First-principles data

Within r2SCAN, La4 Zn1 in I4/mmm is found to have a spectral width of the indefinite-permittivity range of 0.00 eV and a mean imaginary dielectric constant ε₂ due to interband transitions at wavelengths of 800 to 2500 nm of 38.
Within r2SCAN, CmB3O6 in C2/c is found to have a hull distance of 16 meV per atom, an atomization energy per atom of 6.84 eV/atom, a theoretical density of 6.17 g/cc, a total magnetic moment of 0.00 μB per formula unit and a formation energy with SOC of -2.889 eV/atom.
Ba1 Cu2 O7 Sr1 Tl1 Y1 in Pm was studied in HSE06, where its calculated Eg equals 2.26 eV.
Mg2 Pd1 Si1 in P6_3/mmc was studied in r2SCAN, where its Pd 4d projected DOS at the Fermi level (states/eV per Pd atom) equals 0.17 and its Si 3p projected DOS at the Fermi level (states/eV per Si atom) equals 0.53.